{"formula": "Hf3Si2N", "sg": "P-3m1", "xc": "DFT-PBEsol", "volume [Å³ per atom]": 15.8}
{"formula": "Mo4MnGaSe8", "sg": "F-43m, #216", "case": "-3% isotropic strain within the (111) plane", "xc": "DFT-HSE06", "net moment [μB per atom]": 0.29}
{"formula": "La2Hf2O7", "sg": "P21, #4", "xc": "DFT-r2SCAN", "remark": "without LO-TO splitting", "top optical phonon [cm⁻¹]": 781, "observed": "La2Hf2O7 (pyrochlore, Fd-3m): highest zone-centre phonon = 755 cm⁻¹ (powder, highest Raman-active mode, F2g, Raman spectroscopy)"}
{"formula": "Np2Te5", "sg": "P42/nmc, #137", "xc": "HISS", "remark": "doubtful: the k-mesh, or the interpolation on it, may be too coarse", "net moment [μB per atom]": 1.14}
{"formula": "MgZnCo4S8", "sg": "F-43m, #216", "case": "-2% isotropic strain within the (111) plane", "xc": "CHGNet 0.3.0 (machine-learned potential)", "volume [Å³ per atom]": 16.1}
{"formula": "Pt2AgIn4", "sg": "R-3m, #166", "case": "at the lattice parameters of Ni2AgIn4", "xc": "HISS", "calculated band gap [eV]": 0.00}
{"formula": "YFe2C6", "sg": "P6/mmm", "case": "on the lattice of YFe2O6", "xc": "DFT-PBEsol", "density of states within about 0.2 eV of the Fermi level [states/eV per atom]": 0.625, "spin polarisation near the Fermi level [%]": -22.64, "largest spin moment on one atom [μB]": 1.885}
{"formula": "hcp Mn", "sg": "P63/mmc, #194", "case": "at 10 GPa, starting from hcp", "xc": "DFT-HSE06", "density of states within about 0.2 eV of the Fermi level [states/eV per atom]": 0.838}